MgZnZr (P4/nmm) (on the lattice of MgZrAg) was studied in GGA-PBEsol, where its K0 equals 52 GPa. CaLaY2Te4 (Cmmm) was studied in TM, where its atomic volume equals 30.2 Å³ per atom. Within HSE06+D3(BJ), BiCuSn (R3̄m) is found to have a formation energy from the elements of 0.07 eV per atom. Within rev-vdW-DF2, zinc tetracyanoborate (P3̄m1) is found to have a Voigt–Reuss–Hill shear modulus of 7.81 GPa, a polycrystalline Young's modulus (Hill) of 20.83 GPa, a C11 of 41.61 GPa, a C12 of 23.33 GPa and a C13 of 8.89 GPa. Within rVV10, C₇H₈N₄S (P2₁) (at 1 GPa) is found to have a conduction-band effective mass of 6.09 mₑ. hafnium oxide (Pca2₁) (-1.5% uniaxial strain along [001]) was studied in mBJ, where its hole effective mass mh* harmonically averaged over directions equals 2.117 mₑ. HgMg4S2Te3 (R3m) was studied in PET-OMAD-S (machine-learned potential) (remark: without LO-TO splitting), where its ω_max(Γ) equals 363 cm^-1. Within HSE, Bi₂Mn₆Ni (P6̄2m) (remark: not the ground state; doubtful: it relaxed to a cell whose proportions differ from the given one's by over 8%) is found to have a computed band gap Eg of 0.00 eV. Cd₅Mg₂O₇ (Imm2) was studied in HSE (remark: doubtful: it includes the strain energy of another functional's geometry), where its formation energy from the elements equals -1.50 eV per atom. Within r²SCAN+D3(BJ), HfTiVSe6 (Cm) (+3% uniaxial strain along [010]) is found to have an electronic DOS in a window of about ±0.2 eV centered on the Fermi energy of 0.361 states/eV per atom, a spin polarisation near the Fermi level of 60.92 %, a highest spin moment of any atom of 1.483 μ_B, an energy relative to the unstrained structure of 5.273 meV per atom and an axial stress under uniaxial loading (tensile positive) of 2.452 GPa. TiNbGaC (Pm) was studied in r²SCAN, where its mass per unit volume equals 6.597 g/cm3, its average nearest-neighbour interatomic distance equals 2.301 Å, its unit-cell parameter a equals 5.337 Å, its cell parameter along the b axis equals 3.087 Å, its lattice parameter c equals 7.031 Å and its angle β between the conventional lattice vectors a and c equals 104.8 degrees. Within PBEsol+DMFT, Sb₂V₃W₃ (R32) is found to have a maximum PM-phase persistent d-shell moment of 0.198 μ_B, a largest equal-time local magnetic moment of any d shell of 1.861 μ_B and a m*/m_band of 1.185. Within r²SCAN, europium hydride chloride (P4/nmm) (+1% uniaxial strain along [110], other dimensions held) is found to have a computed band gap Eg of 0.52 eV. Ca₃GeHfO₇ (I4mm) was studied in MACE-MPA-0 (machine-learned potential), where its formation energy from the elements equals -2.90 eV per atom. Within r²SCAN, Al₆AsN₃P₂ (Pmm2) (at 8 GPa) is found to have an electronic DOS in a window of about ±0.4 eV centered on the Fermi energy of 0.101 states/eV per atom. MoPt₄S₆Se₄ (P3m1) was studied in DFT-LDA, where its electronic DOS in a window of about ±0.4 eV centered on the Fermi energy equals 0.280 states/eV per atom. Within GLLB-SC, Li3N (P6/mmm) (-2% biaxial strain in the (0001) plane) is found to have a computed minimum direct energy gap of 2.848 eV. Within HSE, FeO₆Sb₂ (P3̄1m) (P-31m order with 33% unlike pairs) (remark: doubtful: it includes the strain energy of another functional's geometry) is found to have a formation energy from the elements of -1.35 eV per atom. Au₆CrHf (P4/mmm) was studied in WC (remark: not the ground state; doubtful: it includes the strain energy of another functional's geometry), where its formation energy from the elements equals -0.09 eV per atom. Ba2BiH (P4/nmm) was studied in vdW-DF3-opt2 (remark: without LO-TO splitting), where its ω_max(Γ) equals 816 cm^-1. Ni2Cu4Al (C2/m) was studied in r²SCAN, where its electronic DOS in a window of about ±0.2 eV centered on the Fermi energy equals 0.459 states/eV per atom. Pd₂W₃ (I4/mmm) was studied in rMS-RPBEl, where its formation energy from the elements equals 0.09 eV per atom. Ga₂MgO₆Sn (P3̄m1) was studied in GW (G0W0@HSE06), where its computed minimum direct energy gap equals 3.242 eV and its median ħω of optical transitions equals 12.56 eV. Within GGA-PBEsol, Ga₅N₃Se₃ (Pmm2) is found to have an atomic volume of 16.0 Å³ per atom. ordered Ba₀.₅Sr₀.₅TlI₃ (R3) (+3% uniaxial strain along [0001]) was studied in r²SCAN, where its atomic volume equals 50.6 Å³ per atom. Within HSE, ordered LaAu₂ZnAl₀.₅Ga₀.₅ (C222) is found to have a computed band gap Eg of 0.00 eV. magnesium molybdate (C2/c) was studied in r²SCAN+rVV10, where its conduction-band effective mass equals 2.53 mₑ. MgV2S4 (Imm2) (at 4 GPa) was studied in PET-MAD-S 1.6 (machine-learned potential), where its Voigt–Reuss–Hill shear modulus equals 56.30 GPa, its polycrystalline Young's modulus (Hill) equals 143.9 GPa, its ν_VRH equals 0.278, its longitudinal wave velocity of the polycrystalline aggregate equals 6.984 km s⁻¹, its vt (polycrystal) equals 3.874 km s⁻¹ and its Debye temperature derived from elastic moduli equals 508.9 K. Within MEAM (force field), Ni₃Ti (P2₁/m) is found to have a lowest Γ-point phonon frequency excluding acoustic modes (imaginary reported as negative) of 95.55 cm^-1. Within r²SCAN, Cu₂HfScSi₂ (P2₁/m) (+2.4% biaxial strain in the (100) plane) is found to have an atomic volume of 15.8 Å³ per atom. Within HSE, ordered Ga₀.₂Al₀.₈P₀.₈As₀.₂ (R3m) (+2.4% shear strain between [0001] and [11-20]) is found to have a conduction-band effective mass of 0.33 mₑ. NaAlSe2 (I-42d) (+1.6% uniaxial strain along [110], other dimensions held) was studied in GGA-PBEsol, where its hole effective mass mh* harmonically averaged over directions equals 0.553 mₑ, its energy relative to the unstrained structure equals 0.953 meV per atom and its axial stress under uniaxial loading (tensile positive) equals 0.744 GPa.